VMo3S8 (space group P-6m2, no. 187), under biaxial strain of -4.5% in the (0001) plane; PBE+D3(BJ); density of states within about 0.4 eV of the Fermi level 0.226 states/eV per atom; spin polarisation near the Fermi level -5.28 %; largest spin moment on one atom 0.312 μB; energy relative to the unstrained cell 63.71 meV/atom; mean in-plane stress, positive in tension -14.10 GPa
Pt3Rh6TaTi2 (space group Pmm2, no. 25), at the lattice parameters of Ti2TaCo6Pt3; AM05; density of states within about 0.4 eV of the Fermi level 0.449 states/eV per atom
Mo2Pb3O7 (space group I4/mmm, no. 139); DFT-PBEsol; density of states within about 0.4 eV of the Fermi level 0.420 states/eV per atom
NbWMo2S8 (space group P3m1), +0.75% biaxial strain in the (0001) plane; DFT (LDA) (remark: doubtful: the average over energy may be far from the value at the Fermi level itself, and can even change the other way); density of states within about 0.4 eV of the Fermi level 0.189 states/eV per atom
Ga2NP (space group P3m1, no. 156); PBE+D3(BJ); density of states within about 0.4 eV of the Fermi level 0.221 states/eV per atom
PdCo3 (space group Imm2, no. 44), spins antiparallel between neighbouring (100) planes; DFT-PBE; density of states within about 0.4 eV of the Fermi level 1.848 states/eV per atom; largest spin moment on one atom 1.769 μB; energy relative to the ferromagnetic start 253.2 meV per Co atom
V2STe2 (space group P-6m2), spins alternating (0001) planes; optB86b-vdW; density of states within about 0.4 eV of the Fermi level 0.668 states/eV per atom; spin polarisation near the Fermi level -27.45 %; largest spin moment on one atom 1.046 μB
TiCu2O4 (space group Fd-3m, no. 227), under 10 GPa; PBEsol+U; density of states within about 0.4 eV of the Fermi level 0.548 states/eV per atom; spin polarisation near the Fermi level -99.25 %; largest spin moment on one atom 0.608 μB